Computed values

We ran RPBE on germanium(II) telluride (R3m, no. 160) (polar rhombohedral structure, in biaxial tension in (0001), equal strains in the plane, free along its normal) (remark: not checked against measurements; in r2SCAN an instability sets in before the peak) and found that its theoretical strength σth under biaxial loading (first maximum of true stress vs. strain) is 7.08 GPa and its engineering strain at the ideal biaxial strength is 15 %.